Computed values

With PBEsol, we obtain for trigonal S₃Ti₂ (P3̄1c) a lattice constant a of 5.823 angstrom and a lattice constant c of 11.49 angstrom.

Calculations on the (112̄0) surface of hexagonal InNbS₂ (P6̄m2) (thickness t = 8.2 Å) with HSE06 yield a work function of 4.11 eV.

Calculations on NiAgCu2 (I4/mmm) with TM (remark: doubtful: it includes the strain energy of another functional's geometry) yield an E_form of 0.14 eV atom⁻¹.

With LDA, we obtain for rhombohedral PbTe₂Zn (R3m) (remark: doubtful: it includes the strain energy of another functional's geometry) an E_form of -0.15 eV atom⁻¹.

Calculations on Fe substituting for Ti in MgLu2TiO6 (P21/c) (1 in 4) with r2SCAN (remark: doubtful) yield a substitution energy of 6.07 eV.

With r2SCAN, we obtain for an iridium atom occupying a zirconium lattice site (Ir_Zr) in AlB2-type B₂Zr (1-in-8 replacement) a substitution energy of 5.15 eV.

With r²SCAN+rVV10, we obtain for a neutral Mo-on-Te antisite (next to 3 Mo) in WMo3S4Te4 (Pmm2) (24-atom cell, from the pure elements) a defect formation enthalpy ΔHf of 4.43 eV.

Calculations on Ba5Sb3 (P63/mcm) with r2SCAN yield a DOS near EF (about ±0.4 eV) of 0.404 states/eV per atom.

Calculations on a neutral Se interstitial in LaAgSeTe (R-3m) (32-atom cell) with r2SCAN yield a maximum change in position of a host atom of 1.194 angstrom.

Calculations on the (100) surface of beta-MoGe2 (I4/mmm) (9.9 Å film) with HSE06 (remark: doubtful: it includes the strain energy of another functional's geometry) yield a surface energy of 2.34 J/m2.

With vdW-DF3-opt2, we obtain for Ag substituting for Cu in IrCu2Al4 (Cmmm) (25% Ag) a DOS near EF (about ±0.4 eV) of 0.233 states/eV per atom.

Calculations on the (101̄0) surface of hexagonal IrLaSb (P6̄2m) (thickness t = 19.4 Å) with HSE06 yield a work function of 2.68 eV.

With HSE06, we obtain for a magnesium atom occupying a tungsten lattice site (Mg_W) in hexagonal CW (P6̄m2) (doped with 2.78% magnesium) a DOS near EF (about ±0.4 eV) of 0.143 states/eV per atom.

Calculations on monoclinic As₂Ca₄CdMgP₂ (Cm) with PET-MAD-S 1.6 (machine-learned potential) yield an isotropic shear modulus μ (Hill approximation) of 33.32 GPa, a polycrystalline Young's modulus (Hill) of 81.52 GPa, a highest Gamma-point phonon wavenumber of the calculated cell of 352.2 cm^-1, a mixing energy relative to Ca₂MgPAs and Ca₂CdPAs in the Cmc21 structure of -0.337 meV per atom, a νH of 0.223 and a longitudinal sound speed in the polycrystalline material of 5.207 km s⁻¹.

Calculations on monoclinic Sb₂Ti₈Zn (C2/m) with PET-MAD-S 1.6 (machine-learned potential) yield a bulk elastic modulus of 101 GPa.

With PBEsol, we obtain for the (0 1 0) surface of monoclinic BaCaFeN₂ (C2/m) (thickness t = 4.9 Å) (remark: not the ground state) a surface energy of 0.64 J/m2.